Compound & Symmetry & System & Theory & Remark & Result \\
\hline
AgCuSb (100) & I4/mmm & 6.3 Å thick film & r2SCAN & - & electronic density of states near the Fermi level (within about 0.2 eV) 0.342 states/eV per atom \\
Sr3Mg2Au3Sn (010) & Amm2 & 13.5 Å thick film & HSE12s & - & work function Φ 2.81 eV \\
Zr2FeAl3 & R-3m & - & BEEF-vdW & - & electronic density of states near the Fermi level (within about 0.4 eV) 0.934 states/eV per atom; spin polarisation near the Fermi level -5.11 %; largest single-site spin moment (m_max) 2.008 Bohr magnetons \\
SrCa8Mg4 & I4/mmm & - & HSE06 & - & E_form -0.01 eV per atom \\
Cs3TeO4F & P-43m & neutral Te vacancy, 36 atoms/cell & DD-RSH-CAM & - & computed width of the largest electronic gap close to E_F 4.862 eV; computed electronic gap between occupied and empty levels 4.862 eV; total spin magnetic moment of the cell 6 Bohr magnetons; largest single-site spin moment (m_max) 1.547 Bohr magnetons \\
MgZnGe2P4 & I-4 & - & PBEsol & - & bulk modulus K 76 GPa \\
AuBi (10-10) & P63/mmc & 4.0 Å thick film & r2SCAN & - & surface energy γ 0.31 J m-2 \\
Ca4Zn2Al & R-3m & - & HSE06 & doubtful: it includes the strain energy of another functional's geometry & E_form -0.13 eV per atom \\
ScV4Ru5 & P4/mmm & (110) surface, 8.5 Å film & HISS & - & electronic density of states near the Fermi level (within about 0.2 eV) 0.453 states/eV per atom \\
Sr4HgPb2 & R-3m & - & r2SCAN & - & E_form -0.72 eV per atom \\
Zr3CN & R3m & neutral N vacancy, 35-atom cell, from the pure elements & HSE06 & doubtful: it includes the strain energy of another functional's geometry & E_f 3.57 eV \\
Co13Ni3 & Amm2 & neutral Co vacancy (site 4 of 7), 32-atom cell & r2SCAN+rVV10 & - & electronic density of states near the Fermi level (within about 0.4 eV) 0.799 states/eV per atom; spin polarisation near the Fermi level -67.25 %; total spin magnetic moment of the cell 49.48 Bohr magnetons; largest single-site spin moment (m_max) 1.960 Bohr magnetons \\